Calculated properties

Mg12GaP3N4 in P4/mmm | r2SCAN meta-GGA | max. atomic moment 0.10 μ_B | magnetisation μ0M 0.02 T | absolute DOS spin polarization at EF 77 %
Al4Ga4Fe17V7 in P4/mmm, tetragonal | r2SCAN meta-GGA (remark: the magnetic order is undecided) | max. atomic moment 2.72 μ_B | magnetisation μ0M 0.35 T | absolute DOS spin polarization at EF 25 % | energy of the lowest non-ferromagnetic order relative to the ferromagnetic state 0.0 meV per magnetic atom
Ni2Sm2Ca in R-3m, rhombohedral | r2SCAN meta-GGA (remark: 4f moments left out; the magnetic order is undecided) | max. atomic moment 0.31 μ_B | magnetisation μ0M 0.01 T | absolute DOS spin polarization at EF 18 %
Pt2CoFe in P4/mmm, tetragonal | r2SCAN meta-GGA | max. atomic moment 3.38 μ_B | magnetisation μ0M 1.28 T | absolute DOS spin polarization at EF 35 % | energy of the lowest non-ferromagnetic order relative to the ferromagnetic state 23 meV per magnetic atom